Calculated properties

According to r2SCAN meta-GGA, a neutral nitrogen-site vacancy (V$_{\mathrm{N}}$) (site 3 of 5) in ordered In$_{0.8}$Ga$_{0.2}$N (R3m) (30-atom host supercell) has an average outward breathing displacement of the defect's nearest neighbours of -0.074 Å and a largest host-atom relaxation distance of 0.098 Å.

According to DFT (PBEsol), Lu$_2$TlF$_7$ (Cmmm) has an incompressibility of 69 GPa.

According to DFT (PBEsol), ordered Hf$_{0.5}$Zr$_{0.5}$V$_2$ (F-43m) has a near-Fermi-level density of states (DOS, window half-width ≈ 0.4 eV) of 1.856 states/eV per atom.

At the r2SCAN+SOC level, Rh$_2$AgZn$_3$(101) surface (P4/mmm) (11.5 Å thin film) shows a vacuum work function of 4.1 eV.